[DFT (PBEsol)] monoclinic Ag1 Cr1 O2 in C2/m, no. 12: heat of formation = -1.35 eV per atom
[DFT (r2SCAN)] tetragonal Cl1 O4 Sb2 Yb1 in P4/mmm, no. 123: heat of formation = -2.08 eV per atom
[DFT (r2SCAN)] hexagonal C4 Ta1 W3 in P-6m2, no. 187: heat of formation = -0.19 eV per atom
[DFT (r2SCAN)] tetragonal Rh2 Si1 Sn1 Y1 in P4/nmm, no. 129: heat of formation = -0.96 eV per atom
[DFT (r2SCAN)] triclinic Br6 Nb1 Te2 in P-1, no. 2: heat of formation = -0.73 eV per atom
[DFT (r2SCAN)] rhombohedral Ni9 Sc1 Zr2 in R-3m, no. 166: heat of formation = -0.42 eV per atom
[DFT (r2SCAN)] trigonal Cu1 Fe2 Na2 O6 in P312, no. 149: heat of formation = -1.41 eV per atom
[DFT (r2SCAN)] trigonal N2 S1 Th2 in P-3m1, no. 164: heat of formation = -2.27 eV per atom
[DFT (r2SCAN)] tetragonal In2 Mg1 P4 Si1 in I-42m, no. 121: heat of formation = -0.45 eV per atom
[DFT (PBE)] monoclinic Be2 Li1 N3 Sr2 in C2/c, no. 15: heat of formation = -0.79 eV per atom
[DFT (r2SCAN)] tetragonal Au2 Mo1 Nb2 in I4/mmm, no. 139: heat of formation = -0.18 eV per atom
[DFT (PBE)] Ba2GeS4 in Ama2: heat of formation = -1.46 eV per atom
[DFT (r2SCAN)] cubic In1 La1 Li1 Mg1 in F-43m, no. 216: heat of formation = -0.36 eV per atom
[DFT (r2SCAN)] cubic Al1 Li2 in F-43m, no. 216: heat of formation = 0.08 eV per atom
[DFT (PBE)] monoclinic Ba3 Mg1 Si2 in P21/m, no. 11: heat of formation = -0.33 eV per atom
[DFT (r2SCAN)] monoclinic Cd1 Ga2 Se2 Te2 in C2, no. 5: heat of formation = -0.60 eV per atom
[DFT (r2SCAN)] quadruple perovskite NdCu3Ru4O12: heat of formation = -1.36 eV per atom
[DFT (r2SCAN)] orthorhombic Ba1 Ga1 Zn1 in Pmma, no. 51: heat of formation = -0.38 eV per atom
[DFT (PBE)] hexagonal Co4 Cu1 La1 in P-6m2, no. 187: heat of formation = -0.02 eV per atom
[rev-vdW-DF2] triclinic Br1 I1 Se4 in P1, no. 1: heat of formation = 0.00 eV per atom
[r²SCAN+U] monoclinic F1 O3 V2 in Pc, no. 7: heat of formation = -2.64 eV per atom
[r²SCAN+D3] Na2ZrS3 in C2/m: heat of formation = -1.75 eV per atom
[DFT (PBE)] Ba2YbTaO6 in Fm-3m: heat of formation = -3.01 eV per atom
[DFT (r2SCAN)] orthorhombic Ba4 Cr1 O5 in Cmcm, no. 63: heat of formation = -2.61 eV per atom
[DFT (r2SCAN)] tetragonal As2 Ru1 U1 in P4/nmm, no. 129: heat of formation = -0.74 eV per atom
[r²SCAN+rVV10] orthorhombic Cl3 Na1 V1 in Pnma, no. 62: heat of formation = -1.89 eV per atom
[r²SCAN+rVV10] orthorhombic B1 F1 O1 in Pca21, no. 29, NSP calculation: heat of formation = -2.80 eV per atom; vs expt.: B3O3F3 (phase not stated): formation enthalpy -2454 kJ/mol (298.15 K, solution calorimetry)
[DFT (PBE)] Ti3Sn in Pm-3n: heat of formation = -0.29 eV per atom
[r²SCAN+rVV10] tetragonal Ba1 P2 Zn2 in I4/mmm, no. 139: heat of formation = -0.83 eV per atom
[DFT (r2SCAN)] LiBaLuS3 in Cmcm: heat of formation = -2.23 eV per atom
[r²SCAN+D4] monoclinic As2 Te1 in P2/c, no. 13: heat of formation = 0.06 eV per atom
[r²SCAN+rVV10] tetragonal Br4 Cs3 Tl1 in I41/amd, no. 141: heat of formation = -1.77 eV per atom